| crystal | symmetry | system | theory | remark | result | experimental value |
|---|---|---|---|---|---|---|
| double perovskite Ba2CaTeO6 | - | - | r2SCAN+SOC | - | calculated band gap 4.31 eV | - |
| B1 C1 Co1 Zr1(100) surface | No. 129 | 5.0 Å thick | PBEsol | - | density of states within about 0.2 eV of the Fermi level 0.733 states/eV per atom | - |
| double perovskite Sr2CeIrO6(010) surface | - | 8.8 Å thick | HISS | - | net moment 0.10 μB/atom | - |
| ε-TaN | No. 189 | substitutional Bi impurity at the Ta site (6-fold site), 1-in-18 replacement | vdW-DF-C09 | - | density of states within about 0.4 eV of the Fermi level 0.144 states/eV per atom | - |
| La3Y5Bi4As2Te2 | Cm | - | PBEsol | - | energy of formation -1.25 eV/atom | - |
| HfZrTa2Se8 | Cm | V substituting for Ta (site 2 of 2), 1 in 4 | rVV10 | - | substitution energy 0.18 eV | - |
| Al2 Se3 Te1 Zn1 | No. 1 | substitutional Cu impurity at the Zn site, 1-in-5 replacement | r²SCAN | - | net spin moment of the cell 1 μB; largest spin moment on one atom 0.266 μB | - |
| H6 K1 Ru1 Y1 | No. 216 | - | HSE06 | - | calculated widest gap near the Fermi level 3.692 eV; calculated gap between filled and empty levels 3.692 eV | - |
| Ca2 Mg3 Pd1 | No. 166 | substitutional Zn impurity at the Mg site, doped with 16.7% zinc | PBEsol | - | density of states within about 0.4 eV of the Fermi level 0.619 states/eV per atom | - |
| Nb5 Se4(101) surface | No. 87 | 9.7 Å thick | PBEsol | - | work function 3.83 eV | - |
| ordered Rb0.5K0.5BiO2(100) surface | No. 5 | 6.5 Å thick | HSE06 | - | ionization energy 5.26 eV | - |
| Br3 Cs4 H1 | No. 65 | substitutional Te impurity at the Br site (site 1 of 2), doped with 5.56% tellurium | DD-RSH-CAM | doubtful | calculated widest gap near the Fermi level 3.222 eV | - |
| ordered Zr0.25Ti0.75AuIn2 | No. 139 | - | SevenNet-0 (machine-learned potential) | - | energy of formation -0.20 eV/atom | - |
| ordered W0.5Mo0.5STe | No. 164 | - | HSE06 | doubtful: it includes the strain energy of another functional's geometry | energy of formation -0.52 eV/atom | - |
| B4 Co1 Ni3 | No. 8 | - | SevenNet-l3i5 (machine-learned potential) | - | bulk modulus 287 GPa | - |
| Pd3Au4Cu | C2/m | - | PET-MAD-S 1.6 (machine-learned potential) | - | bulk modulus 137 GPa | - |
| wurtzite BeO | P63mc | Rh substituting for Be, 1 in 18 | PBEsol | doubtful | calculated widest gap near the Fermi level 2.471 eV | undoped BeO (P63mc): band gap 10.4 eV |
| Ge1 Li1 Lu1 Pd1 | No. 216 | neutral Li-on-Ge antisite, 32-atom simulation cell | r²SCAN | - | mean outward shift of the defect site's first shell of neighbours 0.029 Å; largest shift of a host atom 0.029 Å | - |
| PtCoGa | P-1 | - | PBEsol | - | density of states within about 0.4 eV of the Fermi level 0.921 states/eV per atom; spin polarisation near the Fermi level -56.26 %; largest spin moment on one atom 1.375 μB | - |
| ordered Ba0.5Sr0.25Ca0.25 | No. 216 | - | PET-MAD-S 1.6 (machine-learned potential) | - | lowest optical phonon at the zone centre (negative if imaginary) 68.18 cm⁻¹ | - |
| Dy1 Na1 Se2(11-20) surface | No. 166 | 4.1 Å thick | SCAN+rVV10 | - | ionization energy 5.66 eV | - |
| Rh1 Ta8 | No. 139 | - | HSE06 | - | energy of formation -0.20 eV/atom | - |
| Be2Hg2STe3 | Pmm2 | neutral S-on-Te antisite (next to 2 Be), 32-atom cell, from the pure elements | r2SCAN+D4 | doubtful: it includes the strain energy of another functional's geometry | defect formation energy -0.60 eV | - |
| Pb1 Pd1 Ti1 | No. 216 | neutral Ti-on-Pd antisite, 24-atom cell, chemical potentials of the pure elements | LAK | doubtful: it includes the strain energy of another functional's geometry | defect formation energy 2.53 eV | - |